Simulation summary

compound	symmetry	case	functional	remark	result
4H-SiC	P63mc	Sc on Si's site next to a vacancy of C, on the hexagonal site of C and the quasi-cubic site of Si, net spin 1 μB at charge 0 and 0 μB at charge -1	DD-r2SCAN	the spin is unsure; a lower electronic state was found; such values missed their lab check	emission width at 0 K (electron capture at charge 0) 0.37 eV; emission width at 0 K (hole capture at charge -1) 0.39 eV
HfZrO4	Pc, No. 7	Al substitutional on Zr paired with an interstitial H atom, net spin 0 μB at charge 0 and 1 μB at charge -1	DFT-r2SCAN	one charge is never the lowest (negative U); one charge would lose its carrier to a band; the host also self-traps holes; such values missed their lab check	emission width at 0 K (hole capture at charge -1) 0.54 eV
monoclinic HfO2	P21/c	Sn on Hf's site next to Ta on Hf's site, net spin 0 μB at charge -1 and 1 μB at charge -2, in a metastable form at charge -1	DFT-HSE06	the host also self-traps holes; such values missed their lab check	emission width at 0 K (hole capture at charge -2) 0.51 eV
beta-Si3N4	-	Al substitutional on Si paired with a Si antisite on the N site, on the N site with 3 Si neighbours at a mean 1.73 Å, net spin 1 μB at charge +3 and 0 μB at charge +2, in a metastable form at charge +3	DFT-HSE06	it has rearranged away from the named sites; one charge is never the lowest (negative U); such values missed their lab check	emission width at 0 K (electron capture at charge +3) 0.62 eV